First-principles data

Mg₂GeSiSb₄ in I-4; r2SCAN (remark: doubtful); static dielectric constant: 14
GeMoTe₃ in R-3; LDA (remark: doubtful: a missing or small moment may come from starting with too little spin, or none); density of states within about 0.2 eV of the Fermi level: 1.117 states/eV per atom; largest spin moment on one atom: 0.000 μB
BaCa₂Ag in P4/mmm; PBEsol; resistivity times mean free path, ρλ (mean over directions): 19.57 10⁻¹⁶ Ω m²; resistivity times mean free path, ρλ (in the basal plane): 17.84 10⁻¹⁶ Ω m²; resistivity times mean free path, ρλ (along c): 24.29 10⁻¹⁶ Ω m²; Poisson's ratio (Hill average): 0.263; longitudinal speed of sound in a polycrystal: 2.997 km/s; transverse speed of sound in a polycrystal: 1.701 km/s
B₂NP in P-4m2; PBEsol; hole mass (harmonic mean over directions): 0.299 m_e; shear modulus (Hill average): 211.0 GPa; Young's modulus (Hill average): 488.1 GPa; elastic constant C11: 522.1 GPa; elastic constant C12: 54.90 GPa